DFT results

formula  system  theory  ⁶⁹Ga quadrupole coupling constant [MHz]  net spin within the atom's Voronoi cell [electrons]
wurtzite GaN  magnesium incorporated on the gallium sublattice adjacent to magnesium incorporated on the gallium sublattice, charge -1, spin 1/2, about Cs symmetry, nucleus: Ga with 4 N at 1.93 to 1.95 Å, 1.93 Å from the atom with the most spin, mean of 2 alike  DD-PBE0 on HSE06 geometries  6.16  -0.006
β-Ga2O3  indium incorporated on the gallium sublattice adjacent to magnesium incorporated on the gallium sublattice, charge 0, spin 1/2, on the Ga site with 6 O at a mean 2.00 Å and the Ga site with 6 O at a mean 2.00 Å, about C1 symmetry, nucleus: Ga with 6 O at 1.93 to 2.09 Å, 2.09 Å from the atom with the most spin  PBEsol on HSE06 geometries  14.2  -0.004